DFT results

Within r2SCAN, monoclinic NaPSe2 (space group Pm, monoclinic) is found to have a hole mass in the heaviest direction of 12.41 mₑ, a density-of-states mass of the holes of 1.64 mₑ, a holes' distance to the next band at their edge of 0.28 eV, a holes' least distance to the next band, among the states near their edge of 0.14 eV and a mean mass of the heavier carrier of 0.39 mₑ. Within r2SCAN+rVV10, trigonal Al2GeS4 (space group P-3m1, trigonal) is found to have a hole mass in the heaviest direction of 18.16 mₑ, a holes' distance to the next band at their edge of 1.56 eV, an electrons' least distance to the next band, among the states near their edge of 0.08 eV and a least vertical distance from the holes' band to the next, near its edge of 1.25 eV.